Computed values

monoclinic TiZrHfSe6 [Cm]
functional: r2SCAN+D3(BJ)
highest phonon frequency at q = 0 for the cell used in the calculation: 274.2 cm^-1

monoclinic Al4InSb4P [Cm]
functional: r2SCAN
highest phonon frequency at q = 0 for the cell used in the calculation: 392.0 cm^-1
ΔE_mix vs. Cm InAl4Sb5 and Cm InAl4P5: 28.32 meV/atom

triclinic Ga2MnS3O [P1]
functional: r2SCAN
highest phonon frequency at q = 0 for the cell used in the calculation: 599.2 cm^-1
ΔE_mix vs. I-4 MnGa2S4 and I-4 MnGa2O4: 30.08 meV/atom

triclinic Ti3HfSe8 [P1]
functional: r2SCAN
highest phonon frequency at q = 0 for the cell used in the calculation: 275.6 cm^-1
ΔE_mix vs. P21/c HfSe2 and P21/c TiSe2: 9.652 meV/atom

monoclinic FeCaOS [P21], (100)-plane biaxial strain: -1.2%
functional: PET-OMat-S+D3(BJ) (machine-learned potential)
highest phonon frequency at q = 0 for the cell used in the calculation: 553.2 cm^-1
strain-induced change in total energy: 2.084 meV/atom
mean in-plane stress σ∥ (positive = tensile): -1.617 GPa

orthorhombic GaNi2Hf [Immm]
functional: SevenNet-l3i5 (machine-learned potential)
highest phonon frequency at q = 0 for the cell used in the calculation: 169.1 cm^-1

zinc-blende GaAs
functional: PBEsol
highest phonon frequency at q = 0 for the cell used in the calculation: 262.4 cm^-1

tetragonal ZnLiCsO2 [I-4m2]
functional: r2SCAN+D3(BJ)-ATM
highest phonon frequency at q = 0 for the cell used in the calculation: 561.4 cm^-1

orthorhombic VNbO5 [Ama2]
functional: SevenNet-0 (machine-learned potential)
highest phonon frequency at q = 0 for the cell used in the calculation: 970.2 cm^-1
ΔE_mix vs. Cc V2O5 and Cc Nb2O5: -26.14 meV/atom

triclinic Cr2MnSe4 [P-1], (001)-plane biaxial strain: -2%
functional: r2SCAN
remark: doubtful
highest phonon frequency at q = 0 for the cell used in the calculation: 296.2 cm^-1
maximum atom-resolved spin moment: 4.380 μ_B
strain-induced change in total energy: 6.788 meV/atom
mean in-plane stress σ∥ (positive = tensile): -2.752 GPa

orthorhombic Zn2Li2RbCsO4 [C222]
functional: r2SCAN
highest phonon frequency at q = 0 for the cell used in the calculation: 561.9 cm^-1
ΔE_mix vs. I-4m2 RbLiZnO2 and I-4m2 CsLiZnO2: 1.535 meV/atom

monoclinic MoV5 [P2/m]
functional: MACE-MPA-0 (machine-learned potential)
highest phonon frequency at q = 0 for the cell used in the calculation: 283.2 cm^-1